Simulation summary

formula	space group	case	method	remark	result
hexagonal NbSi2	P6222	oxygen in an interstitial position, most stable site, O next to 2 Si	DFT-r2SCAN	-	minimum O-Si distance 1.68 Å; shortest distance from O to any Si site of the undistorted host lattice 1.29 Å
H-terminated Ge(110) except at the reaction site	-	reaction Si(SiH3)4(g) → Si(SiH3)3* + SiH3* (dissociative adsorption) at two bonded surface atoms (bare Ge and bare Ge), 1.36 nm² cell	r2SCAN+rVV10	not checked against measurements	adsorption energy prior to reaction, negative for binding -0.57 eV; reaction energy with the separated reactants as the zero of energy, to the product -1.82 eV
a-In–Ga–Zn–O with cation ratio In:Ga:Zn = 2:1:2	-	O atom (bonded to 3 In and 1 Ga; 3.24 Å from the defect) at an O vacancy holding two H (charge +2; as one H on metal and a hydroxyl; the missing O was bonded to 3 In and 1 Zn; nearest metals Zn at 1.9 Å, In at 2.1 Å, In at 2.2 Å, Ga at 3.7 Å and In at 3.8 Å)	DFT-r2SCAN	such values missed their lab check; a learned potential made the glass	¹⁷O C_Q -4.38 MHz; η (EFG) 0.70
A-La2O3	-	nitrogen at the oxygen position complexed with hydrogen in an interstitial position, charge +1, spin 1/2, on the O site with 6 La at a mean 2.73 Å, about C1 symmetry, nucleus: O with 4 La at 2.39 to 2.49 Å and 1 H at 2.41 Å, 3.02 Å from the atom with the most spin	PBEsol on HSE06 geometries	this charge is never the stable one; another electronic state than HSE06's	isotropic ¹⁷O hyperfine constant A_iso -0.30 MHz; ¹⁷O dipolar hyperfine coupling T (A∥ = a_iso + 2T) -1.99 MHz; electric quadrupole interaction constant eQV_zz/h of O-17 -0.45 MHz; spin density integrated over the atom's Voronoi cell 0.012 electrons
N replacing O, plus added F, near the interface of an amorphous Al2O3 layer on amorphous InGaZnO4	-	0.2 Å into the amorphous InGaZnO4 from interface 1	DFT-HSE06	one site in one model; includes a wider rearrangement of the stack; an unsure charge correction; its depth differs with its charge; not checked against measurements	E_b(F) referenced to F interstitial 6.3 Å inside a-InGaZnO4, bound > 0, E_F = E_V of a-InGaZnO4 2.85 eV
zinc-blende CdTe	F-43m	selenium at the tellurium position, with the pure elements as reservoirs	rev-vdW-DF2 with HSE06 band edges	not checked against measurements	E_form (E_F at midgap) -0.37 eV; equilibrium charge state for a mid-gap Fermi level 0.00 e
amorphous indium zinc oxide with an atomic In:Zn ratio of 1:3	-	Zn atom (bonded to 4 O; 3.48 Å from the defect) at an O vacancy with one H 4.1 Å away (charge -1; as H on metal; the missing O was bonded to 1 In and 3 Zn; the metals nearest to the vacant site are In at 1.4 Å, Zn at 1.8 Å, Zn at 2.1 Å, Zn at 2.7 Å and Zn at 3.3 Å)	HSE06 on r2SCAN geometries	such values missed their lab check; a learned potential made the glass; it may ionize in a larger cell; metals trap two of the electrons, and in HSE06 such forms are almost never as stable as charge +1; the sign means little, as η is near 1	⁶⁷Zn quadrupolar coupling constant C_Q -29.1 MHz
4H-SiC	P63mc	oxygen at the carbon position complexed with hydrogen in an interstitial position, on the quasi-cubic site of C, net spin 0 μB at charge +1 and 1 μB at charge 0, in a metastable form at charge +1	HISS	the carrier changes its orbital on the way; from an extrapolated curve; such barriers missed their lab check, and real ones can be far lower	classical electron-capture energy barrier from the crossing of the configuration-coordinate curves, initial charge +1 0.00 eV
inward diffusion of F at the Cu(100) surface	-	the most weakly bound atom of an adsorbed layer of 10.2 F atoms/nm² (6 per cell), with the others left on the surface, from its most stable site on the surface to that 2.15 to 4.3 Å deep	rev-vdW-DF2	not checked against measurements; a lower route may have been missed; rough, as the saddle is mainly a motion of other atoms; the saddle leads to a state with another adatom moved	ZPE(TS) − ZPE(IS) 0 eV; pre-exponential factor k_0 of the rate coefficient at 300 °C 1.7e+12 s⁻¹
cubic W	Pm-3n	A15 structure, in shear on (001) along [110], other stresses relaxed	DFT-r2SCAN	the structure may change to another form before the highest stress; past the first instability in r2SCAN	shortest W–W bond length at peak stress among bonds present in the unstrained crystal 2.51 Å; length of the longest original W–W bond at the stress maximum 3.31 Å
cubic Ru	Fm-3m	Ir substituting for Ru at the (111) coherent twin boundary	RPBE on r2SCAN geometries	not checked against measurements	E_seg at the site nearest the fault plane, negative for binding 0.130 eV; segregation energy at the lowest-energy site near the fault (negative = bound) 0.005 eV
amorphous Ga-Zn oxide (Ga:Zn = 5:1)	-	O atom (bonded to 3 Ga; 3.07 Å from the defect) at an O vacancy with one H 3.9 Å away (charge -1; as H on metal; the missing O was bonded to 2 Ga and 2 Zn; the metals nearest to the vacant site are Ga at 1.4 Å, Ga at 1.7 Å, Ga at 2.1 Å, Ga at 3.0 Å and Ga at 3.6 Å)	LAK on r2SCAN geometries	such values missed their lab check; a learned potential made the glass; metals trap two of the electrons	¹⁷O C_Q -5.44 MHz